DFT results

Q: What does PW91 give for a (111) film of Ag (about 12 Å thick, with Al for the outermost Ag)?
A: The workfunction is 4.0 eV.

Q: What does GGA-PBE give for a HfTiN2(110) slab (P4/mmm) (4.4 Å film)?
A: The workfunction is 2.4 eV.

In experiments on VO2 (P21/c), the work function is 4.81 eV.
Q: What does GGA-PBE give for a tetragonal rutile vanadium dioxide(001) slab (4.3 Å film)?
A: The workfunction is 4.9 eV.

Q: What does GGA-PBEsol give for a (100)-oriented slab of Pd2GaSb (about 7 Å thick (on the ordered crystal's own axes), with Bi for the outermost Sb)?
A: The workfunction is 4.4 eV.

Task: estimate the HSEsol result for Sn substituting for Sb in a sheet of InSbSe2Te (25% Sn) (remark: doubtful).
Answer: workfunction 5.5 eV

Task: estimate the GGA-PBEsol result for Se substituting for Cl (next to 3 Hf and 3 N) in a sheet of HfZrN2Cl2 (1 in 8) (remark: doubtful).
Answer: workfunction 6.3 eV

Task: estimate the GGA-PBEsol result for a Fe3Ge(111) slab (Pm-3m) (6.2 Å film).
Answer: workfunction 4.9 eV

Q: What does GGA-PBEsol give for the (010) surface of Y2Al2GeSi (Amm2) (4.0 Å film)?
A: The workfunction is 3.7 eV.

Q: What does GGA-PBE give for a (001)-oriented slab of Ta3GeSi5 (about 13 Å thick ({0001} on the underlying hexagonal axes), with Sn for the outermost Si)?
A: The workfunction is 4.2 eV.

Task: estimate the GGA-PBE result for a PbGe(110) slab (F-43m) (6.8 Å film).
Answer: workfunction 4.5 eV

Task: estimate the GGA-PBEsol result for a MgLiSn(110) slab (F-43m) (11.2 Å film).
Answer: workfunction 4.1 eV

Task: estimate the GGA-PBEsol result for a L10 MnGa(101) slab (P4/mmm) (10.9 Å film).
Answer: workfunction 4.5 eV

Task: estimate the GGA-PBE result for an anti-CdI2-type tantalum hemicarbide(11-20) slab (6.2 Å film).
Answer: workfunction 3.7 eV

Task: estimate the r2SCAN+SOC result for a RuCuAl4(100) slab (P4/nmm) (6.2 Å film).
Answer: workfunction 4.4 eV

Task: estimate the GGA-PBEsol result for a (100) film of WO2 (about 10 Å thick, with S for the outermost O).
Answer: workfunction 4.8 eV

Q: What does GGA-PBE give for a B27 titanium monosilicide(010) slab (5.5 Å film)?
A: The workfunction is 4.1 eV.